| compound | case | functional | remark | result |
|---|---|---|---|---|
| In-Zn-O in the amorphous phase (In:Zn at. ratio 2:1) | Zn atom (bonded to 4 O; to 5 O without the defect; 2.50 Å from the defect) at an O vacancy (charge +2; the missing O was bonded to 2 In and 2 Zn; nearest metals Zn at 2.1 Å, In at 2.4 Å, Zn at 2.5 Å, In at 2.7 Å and In at 3.2 Å) | HSE06 on r2SCAN geometries | such values missed their lab check; a learned potential made the glass | ⁶⁷Zn NMR quadrupolar coupling parameter C_Q -18.8 MHz |
| amorphous multicomponent oxide with In, Ga and Zn cations in a mole ratio of 1:3:6 | Zn atom (bonded to 4 O and 1 H; to 4 O without the defect; 1.76 Å from the defect) at interstitial H (charge -1; as H on metal; nearest metals Zn at 1.7 Å, Zn at 1.8 Å, Zn at 1.9 Å, Zn at 2.4 Å and Ga at 3.1 Å) | LAK on r2SCAN geometries | such values missed their lab check; a learned potential made the glass; usually not the lowest form at this charge; includes a lasting rearrangement of the glass | ⁶⁷Zn NMR quadrupolar coupling parameter C_Q -9.5 MHz |
| Ga-Zn-O in the amorphous phase (Ga:Zn at. ratio 1:2) | Zn atom (bonded to 4 O; to 3 O without the defect; 3.69 Å from the defect) at an O vacancy (charge +2; the missing O was bonded to 3 Zn; nearest metals Zn at 2.1 Å, Zn at 2.7 Å, Zn at 2.7 Å, Ga at 3.2 Å and Zn at 3.3 Å) | LAK on r2SCAN geometries | such values missed their lab check; a learned potential made the glass; includes a lasting rearrangement of the glass | ⁶⁷Zn NMR quadrupolar coupling parameter C_Q 27.6 MHz |
| amorphous multicomponent oxide with In, Ga and Zn cations in a mole ratio of 2:1:1 | Zn atom (with a share of the trapped electrons; neighbours O at 1.88, 2.04 and 2.27 Å; nearest metal In at 2.80 Å; 1.6 Å from the defect) at an O vacancy with one H 2.6 Å away (charge -1; as H on metal; the missing O was bonded to 2 In and 2 Zn; the metals nearest to the vacant site are Zn at 1.6 Å, In at 1.9 Å, In at 2.1 Å, Zn at 2.5 Å and Zn at 3.5 Å) | LAK on r2SCAN geometries | such values missed their lab check; a learned potential made the glass; metals trap two of the electrons, and in HSE06 such forms are almost never as stable as charge +1; the sign means little, as η is near 1 | ⁶⁷Zn NMR quadrupolar coupling parameter C_Q 27.0 MHz; η (EFG) 0.89 |
| amorphous Ga-Zn oxide (Ga:Zn = 1:5) | Zn atom (bonded to 4 O; 3.16 Å from the defect) at interstitial H (charge -1; as H on metal; nearest metals Zn at 1.6 Å, Zn at 1.6 Å, Zn at 2.8 Å, Zn at 2.9 Å and Zn at 3.2 Å) | LAK on r2SCAN geometries | such values missed their lab check; a learned potential made the glass; usually not the lowest form at this charge; includes a lasting rearrangement of the glass; the sign means little, as η is near 1 | ⁶⁷Zn NMR quadrupolar coupling parameter C_Q -15.2 MHz |
| In-Zn-O in the amorphous phase (In:Zn at. ratio 1:1) | Zn atom (bonded to 4 O; 2.74 Å from the defect) at an O vacancy (charge +2; the missing O was bonded to 2 In and 2 Zn; nearest metals Zn at 2.4 Å, In at 2.5 Å, Zn at 2.7 Å, In at 2.8 Å and Zn at 2.9 Å) | DFT (r2SCAN) | such values missed their lab check; a learned potential made the glass | ⁶⁷Zn NMR quadrupolar coupling parameter C_Q 28.3 MHz; η (EFG) 0.70 |
| In-Zn-O in the amorphous phase (In:Zn at. ratio 1:2) | Zn atom (bonded to 4 O; 3.95 Å from the defect) at an O vacancy with one H 3.9 Å away (charge -1; as H on metal; the missing O was bonded to 1 In and 3 Zn; the metals nearest to the vacant site are In at 1.7 Å, Zn at 1.8 Å, In at 2.4 Å, In at 2.5 Å and Zn at 3.2 Å) | LAK on r2SCAN geometries | such values missed their lab check; a learned potential made the glass; it may ionize in a larger cell; metals trap two of the electrons, and in HSE06 such forms are almost never as stable as charge +1; includes a lasting rearrangement of the glass | ⁶⁷Zn NMR quadrupolar coupling parameter C_Q 17.0 MHz |
| amorphous multicomponent oxide with In, Ga and Zn cations in a mole ratio of 2:3:1 | Zn atom (bonded to 4 O; 2.68 Å from the defect) at an O vacancy (charge 0; the missing O was bonded to 2 Ga and 1 Zn; nearest metals Ga at 1.6 Å, Ga at 1.7 Å, Zn at 2.7 Å, Ga at 3.4 Å and Zn at 3.5 Å) | LAK on r2SCAN geometries | such values missed their lab check; a learned potential made the glass; the sign means little, as η is near 1 | ⁶⁷Zn NMR quadrupolar coupling parameter C_Q 22.3 MHz |
| Ga-Zn-O in the amorphous phase (Ga:Zn at. ratio 1:1) | Zn atom (neighbours O at 1.93, 1.99, 2.01 and 2.05 Å; nearest metal Zn at 3.16 Å; 2.34 Å from the defect) at interstitial H (charge +1; as a hydroxyl; nearest metals Zn at 2.3 Å, Ga at 2.6 Å, Ga at 2.6 Å, Zn at 2.6 Å and Zn at 2.7 Å) | HSE06 on r2SCAN geometries | such values missed their lab check; a learned potential made the glass; the sign means little, as η is near 1 | ⁶⁷Zn NMR quadrupolar coupling parameter C_Q 12.2 MHz; η (EFG) 0.90 |
| In-Zn-O in the amorphous phase (In:Zn at. ratio 1:5) | Zn atom (bonded to 3 O and 1 H; to 4 O without the defect; 1.76 Å from the defect) at an O vacancy holding two H (charge +2; as one H on metal and a hydroxyl; the missing O was bonded to 2 In and 2 Zn; nearest metals Zn at 1.9 Å, Zn at 1.9 Å, In at 2.6 Å, In at 2.9 Å and Zn at 3.3 Å) | DFT (r2SCAN) | such values missed their lab check; a learned potential made the glass | ⁶⁷Zn NMR quadrupolar coupling parameter C_Q 22.1 MHz; η (EFG) 0.51 |
| amorphous multicomponent oxide with In, Ga and Zn cations in a mole ratio of 3:1:2 | Zn atom (bonded to 4 O; to 5 O without the defect; 3.70 Å from the defect) at an O vacancy with one H 3.3 Å away (charge -1; as H on metal; the missing O was bonded to 3 In and 1 Zn; the metals nearest to the vacant site are In at 1.7 Å, In at 2.1 Å, In at 2.5 Å, In at 2.7 Å and Zn at 3.7 Å) | DFT (r2SCAN) | such values missed their lab check; a learned potential made the glass; it may ionize in a larger cell; metals trap two of the electrons, and in HSE06 such forms are almost never as stable as charge +1 | ⁶⁷Zn NMR quadrupolar coupling parameter C_Q -16.1 MHz; η (EFG) 0.86 |
| amorphous In-Ga-Zn oxide (In:Ga:Zn = 2:1:3) | Zn atom (bonded to 4 O; to 5 O without the defect; 3.91 Å from the defect) at an O vacancy holding two H (charge 0; as two H on metals; the missing O was bonded to 1 Ga and 3 Zn; nearest metals Zn at 1.9 Å, Zn at 2.0 Å, Zn at 2.5 Å, Ga at 3.2 Å and Zn at 3.3 Å) | DFT (r2SCAN) | such values missed their lab check; a learned potential made the glass | ⁶⁷Zn NMR quadrupolar coupling parameter C_Q 24.1 MHz; η (EFG) 0.67 |
| low-density amorphous structure of InGaZnO4 at 5.53 grams per cubic centimetre | Zn atom (bonded to 4 O; to 5 O without the defect; 3.29 Å from the defect) at interstitial H (charge +1; as a hydroxyl; nearest metals Ga at 2.3 Å, Zn at 2.3 Å, Zn at 2.7 Å, Ga at 2.8 Å and In at 3.0 Å) | LAK on r2SCAN geometries | such values missed their lab check; a learned potential made the glass | ⁶⁷Zn NMR quadrupolar coupling parameter C_Q 24.0 MHz |
| amorphous multicomponent oxide with In, Ga and Zn cations in a mole ratio of 1:3:2 | Zn atom (bonded to 4 O; 3.65 Å from the defect) at an O vacancy (charge +2; the missing O was bonded to 3 Ga; nearest metals Ga at 1.9 Å, Ga at 2.1 Å, Ga at 2.4 Å, Ga at 3.3 Å and Ga at 3.3 Å) | LAK on r2SCAN geometries | such values missed their lab check; a learned potential made the glass; includes a lasting rearrangement of the glass | ⁶⁷Zn NMR quadrupolar coupling parameter C_Q 20.1 MHz |
| amorphous multicomponent oxide with In, Ga and Zn cations in a mole ratio of 4:1:1 | Zn atom (with a share of the trapped electrons; neighbours O at 1.98, 2.04 and 2.05 Å; nearest metal Ga at 2.44 Å; 3.76 Å from the defect) at interstitial H (charge -1; as a hydroxyl; nearest metals Zn at 2.4 Å, In at 2.7 Å, In at 3.1 Å, Ga at 3.1 Å and Ga at 3.2 Å) | HSE06 on r2SCAN geometries | such values missed their lab check; a learned potential made the glass; it may ionize in a larger cell; metals trap two of the electrons, and in HSE06 such forms are almost never as stable as charge +1; includes a lasting rearrangement of the glass | ⁶⁷Zn NMR quadrupolar coupling parameter C_Q 17.2 MHz; η (EFG) 0.35 |
| amorphous multicomponent oxide with In, Ga and Zn cations in a mole ratio of 2:1:2 | Zn atom (bonded to 4 O; 2.90 Å from the defect) at an O vacancy holding one H (charge +1; as H on metal; the missing O was bonded to 2 In and 1 Zn; nearest metals In at 2.0 Å, Zn at 2.1 Å, In at 2.1 Å, Zn at 2.9 Å and Ga at 3.6 Å) | LAK on r2SCAN geometries | such values missed their lab check; a learned potential made the glass | ⁶⁷Zn NMR quadrupolar coupling parameter C_Q 14.6 MHz |